First-principles data

Compound; Symmetry; Case; Theory; Result
B4 Cr1 Ta1; P6/mmm; (11-20) facet, 4.6 Å slab; r²SCAN; workfunction 5.17 eV
Fe1 Ni2 Pt1; I4/mmm; -; PBEsol; "density of states N(E) averaged over approximately E_F ± 0.2 eV 1.045 states/eV per atom; avg. Fermi velocity v_F 2.395 10⁵ m/s; spin polarization near E_F -62.28 %; shear modulus (VRH average) 95.68 GPa; Hill-averaged Young's modulus 252.3 GPa; elastic constant C11 309.0 GPa"